Calculated properties

According to SCAN, AuInHf2O6 [P4/mmm] (remark: doubtful) has a density of states within about 0.2 eV of the Fermi energy of 0.192 states/eV per atom.
According to DFT-PBEsol, Fe3Nb [No. 225] (lattice parameters set to NbW3 values) has a density of states within about 0.2 eV of the Fermi energy of 0.928 states/eV per atom, a Fermi-surface average of vF of 3.432 10⁵ m/s, a spin polarisation of the electronic states near the Fermi level of -6.14 % and a largest single-site spin moment (m_max) of 2.750 Bohr magnetons.
According to DFT-PBEsol, RuO2 [P42/mnm] (-1% biaxial strain in the (001) plane) has a density of states within about 0.2 eV of the Fermi energy of 0.543 states/eV per atom, a strain energy per atom of 3.073 meV/atom and an average in-plane stress (tensile positive) of -4.451 GPa.
At the DFT-PBEsol level, Ga2NbScSb2 [No. 38] (+0.8% isotropic strain within the (001) plane) shows a density of states within about 0.2 eV of the Fermi energy of 0.366 states/eV per atom, a strain energy per atom of 1.314 meV/atom and an average in-plane stress (tensile positive) of 1.518 GPa.
According to DFT-PBEsol, ZnInCdNi [No. 99] has a density of states within about 0.2 eV of the Fermi energy of 0.337 states/eV per atom and a Fermi-surface average of vF of 7.552 10⁵ m/s.
At the rev-vdW-DF2 level, TiVGe2Si2 [No. 22] (lattice parameters set to HfTiGe2Si2 values) shows a density of states within about 0.2 eV of the Fermi energy of 0.469 states/eV per atom.
At the r2SCAN+rVV10 level, Pt6GeSi2 [P31m] (+2.25% biaxial strain in the (0001) plane, other dimensions held) shows a density of states within about 0.2 eV of the Fermi energy of 0.167 states/eV per atom, a strain energy per atom of 17.51 meV/atom and an average in-plane stress (tensile positive) of 7.991 GPa.
At the DFT-PBE level, NaAg4Sb2 [R-3m] shows a density of states within about 0.2 eV of the Fermi energy of 0.300 states/eV per atom.